HSE06 on r²SCAN geometries predicts that an O atom (bonded to 2 In and 1 Ga; 3.66 Å from the defect) at an O vacancy (charge 0; the missing O was bonded to 3 In; nearest metals In at 1.8 Å, In at 2.2 Å, In at 2.3 Å, In at 2.8 Å and Ga at 3.8 Å) in amorphous InGaO_x (In/Ga = 3/1) (remark: such values missed their lab check; a learned potential made the glass) has an oxygen-17 quadrupolar coupling C_Q of 3.00 MHz.

HISS gives interstitial H at the interfaces of SiO2 with both polar surfaces of 4H-SiC (1.2 Å into the amorphous SiO2 from interface 1, the Si face, (0001), of 4H-SiC against SiO2, bonded to 1 C at charge +2, bonded to 1 Si at charge -1) (remark: one site in one model; includes a wider rearrangement of the stack; the same calculation in HSE06 missed its lab check) a Hubbard U of the defect level, U_eff, with q = +1 as the middle charge state of 1.92 eV and a Hubbard U of the defect level, U_eff, with q = 0 as the middle charge state of 1.30 eV.

r²SCAN + T-matrix and Boltzmann transport gives As-site Ge (Ge_{As}) in cubic boron arsenide (charge -1, no free-carrier scattering, 1e20 defects/cm³) (remark: this method missed its lab check on dopants that give free carriers; the change in the bonds probably reaches beyond the atoms calculated) a k_L (T = 200 K) of 1250 W m-1 K-1, a k_L (T = 400 K) of 649 W m-1 K-1 and a k_L (T = 600 K) of 375 W m-1 K-1.

PBEsol + Boltzmann transport with a constant relaxation time gives Lu3Ir3Ga8 (#71) (r2SCAN structure, axes a < b < c) (remark: the same calculation in r2SCAN missed its lab check on Hall coefficients for a constant mean free path; the mean Hall coefficient's sign depends on the scattering that is assumed; so anisotropic that a polycrystal's value can lie far from the mean) an ordinary R_H at 295 K (H ∥ a, low-field limit, negative if electron-like) of -5.85 ×10⁻¹⁰ m³/C, a weak-field ordinary Hall coefficient at 295 K with the magnetic field along the b axis of -1.70 ×10⁻¹⁰ m³/C, a normal Hall coefficient at 295 K in a weak magnetic field parallel to c (negative for n-type conduction) of -0.938 ×10⁻¹⁰ m³/C and a directional mean of the ordinary Hall coefficient for ω_cτ ≪ 1 at 295 K (R_H < 0 for electrons) of -2.83 ×10⁻¹⁰ m³/C.